Simulation summary

When Ca8PtN4 (space group F-43m) is calculated with r2SCAN meta-GGA, the ⟨V$_{Bader}$⟩(Ca) is 15.9 Å³, the ⟨V$_{Bader}$⟩(Pt) is 50.3 Å³ and the ⟨V$_{Bader}$⟩(N) is 23.8 Å³.
When Nb$_{16}$Ba$_{3}$O$_{23}$ (space group Cmmm) is calculated with r2SCAN meta-GGA, the stiffness coefficient c$_{44}$ is 92.7 GPa, the stiffness coefficient c$_{55}$ is 102 GPa and the stiffness coefficient c$_{66}$ is 79.5 GPa.
When U$_{2}$Ba$_{3}$O$_{4}$N$_{3}$ (space group Immm) is calculated with r2SCAN meta-GGA, the atomic volume is 17.6 Å^3/atom.
We ran r2SCAN meta-GGA on BiSnAu$_{6}$ (space group Pmm2) and found that its free-carrier plasma frequency is 5.17 eV, its root mean square (RMS) electron velocity on the Fermi surface is 7.90 ×10⁵ m/s, its product of resistivity and mean free path is 15.7 ×10⁻¹⁶ Ω m², its smallest principal plasma frequency is 4.58 eV, its maximum plasma frequency is 5.79 eV and its resistivity–mean free path product along the best axis is 13.4 ×10⁻¹⁶ Ω m².
When Hg$_{3}$TlSe$_{2}$ (space group C2/m) is calculated with r2SCAN+rVV10, the thallium 6s occupation number per atom is 1.9, the normalized first moment of the occupied Tl 6s projected density of states about E$_{F}$ is -5.20 eV, the thallium 6p occupation number per atom is 1.0, the mercury 5d occupation number per atom is 10, the normalized first moment of the occupied Hg 5d projected density of states about E$_{F}$ is -7.25 eV and the selenium 4p occupation number per atom is 4.8.
When MnMo$_{3}$V$_{6}$ (space group P2$_{1}$/m) is calculated with r2SCAN meta-GGA, the ⟨V$_{Bader}$⟩(V) is 11.5 Å³, the ⟨V$_{Bader}$⟩(Mo) is 18.1 Å³ and the ⟨V$_{Bader}$⟩(Mn) is 15.1 Å³.
When Zn$_{4}$Ni$_{3}$ (space group R$\bar{3}$m) is calculated with r2SCAN meta-GGA, the imaginary part of the interband dielectric function at 0.5 eV is 81, the imaginary part of the interband dielectric function at 0.75 eV is 24, the imaginary part of the interband dielectric function at 1 eV is 28, the imaginary part of the interband dielectric function at 1.25 eV is 25, the imaginary part of the interband dielectric function at 1.5 eV is 16 and the imaginary part of the interband dielectric function at 2 eV is 12.
We ran r2SCAN meta-GGA on Pu2Br2F3 (space group C2/m) and found that its DOS effective mass m$_{d}$* of the conduction band is 20 m₀, its conduction band effective density of states N$_{c}$ at room temperature is 2.3e+21 cm^-3, its gap to the next-higher conduction band in the same spin channel is 0.00 eV, its effective hole mass is 17 m₀, its hole density-of-states effective mass is 16 m₀ and its N$_{v}$ at room temperature is 1.6e+21 cm^-3.
When Co$_{4}$TaTi$_{3}$ (space group R$\bar{3}$m) is calculated with r2SCAN meta-GGA, the free-carrier plasma frequency is 3.87 eV, the root mean square (RMS) electron velocity on the Fermi surface is 3.31 ×10⁵ m/s, the product of resistivity and mean free path is 12.3 ×10⁻¹⁶ Ω m², the smallest principal plasma frequency is 3.82 eV, the maximum plasma frequency is 3.90 eV and the resistivity–mean free path product along the best axis is 12.3 ×10⁻¹⁶ Ω m².
We ran r2SCAN shifted to the HSE06 gap on ZrO$_{2}$ (space group Pnma) and found that its photon energy hν at the 1 per micron onset of direct absorption is 5.81 eV, its theoretical offset of the absorption onset above the band gap is 0.29 eV, its photon energy hν at the 10 per micron onset of direct absorption is 6.11 eV, its direct optical absorption coefficient α at λ = 589 nm is 0.00 per μm and its ideal solar cell efficiency for a 0.5 μm thick absorber with direct absorption only is 0.0 %.
We ran r2SCAN meta-GGA on Au$_{5}$Pd$_{5}$Mg$_{2}$ (space group C2/m) and found that its formation energy from the elements is -0.40 eV per atom.
We ran r2SCAN meta-GGA on Cs3Hg2F9 (space group P-3m1) and found that its DOS effective mass m$_{d}$* of the conduction band is 2.4 m₀, its conduction band effective density of states N$_{c}$ at room temperature is 9.3e+19 cm^-3, its gap to the next-higher conduction band in the same spin channel is 0.02 eV, its effective hole mass is 3.0 m₀, its hole density-of-states effective mass is 4.3 m₀ and its N$_{v}$ at room temperature is 2.2e+20 cm^-3.
We ran r2SCAN+U on PdCu$_{2}$Tl$_{3}$F$_{9}$ (space group C2) and found that its energy above hull (E$_{hull}$) is 13 meV atom⁻¹, its density is 7.67 g/cm^3 and its formation enthalpy with spin-orbit coupling is -1.803 eV per atom.
When PtRh$_{3}$Ru$_{2}$ (space group Cmcm) is calculated with r2SCAN meta-GGA, the lightness (L*) is 91, the a* value is 1, the CIELAB b* is 2 and the CIELAB chroma C* is 2.
We ran r2SCAN meta-GGA on CaY$_{2}$CBi (space group P4/mmm) and found that its density of states at the Fermi level is 0.42 per eV per atom.
We ran HSE06 hybrid DFT on RbNa2SbO4 (space group I-42m) and found that its theoretical energy band gap is 4.48 eV.
We ran r2SCAN+rVV10 on Sb$_{2}$O$_{3}$ (space group C2/m) and found that its hole effective mass along a direction 21° from [101] is 0.21 m₀, its effective mass of holes in the b direction is 0.77 m₀ and its hole effective mass along a direction 9° from [10$\bar{1}$] is 1.0 m₀.
When Ba2Pd3 (space group Cmce) is calculated with r2SCAN meta-GGA, the electric field gradient V$_{zz}$ at Ba is -5.83 ×10²¹ V/m², the EFG asymmetry (Ba) is 0.84, the absolute value of the nuclear quadrupole coupling constant of barium is 33.3 MHz and the highest pure quadrupole resonance frequency of barium is 18.5 MHz.
When ScTi2Zn3 (space group P4/mmm) is calculated with r2SCAN meta-GGA, the electric field gradient V$_{zz}$ at Sc is -1.28 ×10²¹ V/m², the EFG asymmetry (Sc) is 0.37, the absolute value of the nuclear quadrupole coupling constant of scandium is 6.78 MHz, the highest pure quadrupole resonance frequency of scandium is 1.43 MHz, the electric field gradient V$_{zz}$ at Ti is -0.57 ×10²¹ V/m² and the EFG asymmetry (Ti) is 0.14.
When NaAg2CrBr6 (space group R3) is calculated with r2SCAN+U+rVV10, the absolute value of the nuclear quadrupole coupling constant of chromium is 0.177 MHz and the highest pure quadrupole resonance frequency of chromium is 0.088 MHz.
When Li3Ce3MnSe8 (space group R-3m) is calculated with r2SCAN meta-GGA, the local magnetic moment on Ce is 0.76 μ_B and the local magnetic moment on Mn is 4.02 μ_B.
When CoScP (space group P2$_{1}$/m) is calculated with r2SCAN meta-GGA, the density of states at the Fermi level is 0.38 per eV per atom.
When Al$_{6}$RhSr (space group P4/mmm) is calculated with r2SCAN meta-GGA, the electric field gradient V$_{zz}$ at Sr is 4.45 ×10²¹ V/m², the EFG asymmetry (Sr) is 0.00, the absolute value of the nuclear quadrupole coupling constant of strontium is 32.8 MHz, the highest pure quadrupole resonance frequency of strontium is 5.47 MHz, the electric field gradient V$_{zz}$ at Rh is 1.75 ×10²¹ V/m² and the EFG asymmetry (Rh) is 0.00.
When Ir$_{2}$NbTiCa (space group I$\bar{4}$m2) is calculated with r2SCAN meta-GGA, the worst-axis resistivity scaling figure of merit ρ$_{0}$ × λ is 19.5 ×10⁻¹⁶ Ω m².
When ordered Cs$_{0.5}$Rb$_{0.5}$CoBr$_{4}$ (space group P$\bar{1}$) is calculated with HSE06 hybrid DFT, the maximum magnitude of the atomic-sphere moment μ(Co) is 2.87 μ_B and the maximum magnitude of the atomic-sphere moment μ(Br) is 0.16 μ_B.
We ran r2SCAN meta-GGA on Sn$_{3}$Ir$_{2}$RhSc$_{3}$ (space group P$\bar{6}$2m) and found that its electric field gradient V$_{zz}$ at Sn is 13.1 ×10²¹ V/m² and its EFG asymmetry (Sn) is 0.28.
We ran r2SCAN meta-GGA on Cs2PbZnO4 (space group I-4) and found that its closest Zn–O contact distance is 1.96 Å, its closest Pb–O contact distance is 2.08 Å and its closest Cs–O contact distance is 3.03 Å.
We ran r2SCAN meta-GGA on Ba2Pd2Zn3 (space group C2/m) and found that its closest Pd–Zn contact distance is 2.59 Å and its closest Ba–Pd contact distance is 3.11 Å.
We ran r2SCAN+U on VAlO$_{3}$ (space group P$\bar{1}$) and found that its DOS effective mass m$_{d}$* of the conduction band is 13 m₀, its conduction band effective density of states N$_{c}$ at room temperature is 1.1e+21 cm^-3, its gap to the next-higher conduction band in the same spin channel is 0.37 eV, its effective hole mass is 8.4 m₀, its hole density-of-states effective mass is 12 m₀ and its N$_{v}$ at room temperature is 1.1e+21 cm^-3.
When IrLa$_{3}$ (space group Cmcm) is calculated with r2SCAN meta-GGA, the formation energy from the elements is -0.48 eV per atom.
We ran r2SCAN meta-GGA on GaPd$_{6}$Hf (space group P4/mmm) and found that its reflectance at 450 nm is 64 %, its reflectance at 550 nm is 58 %, its reflectance at 633 nm is 56 % and its reflectance at 650 nm is 56 %.
We ran r2SCAN meta-GGA on CuGaSn (space group R-3m) (remark: metallic, and in good metals electrons carry most of the heat) and found that its ratio of bulk modulus to shear modulus is 3.38, its v$_{l}$ is 3.88 km s⁻¹, its shear sound velocity is 1.79 km s⁻¹, its Debye velocity is 2.01 km s⁻¹, its θ$_{D}$ is 225 K and its minimum lattice thermal conductivity is 0.58 W/m-K.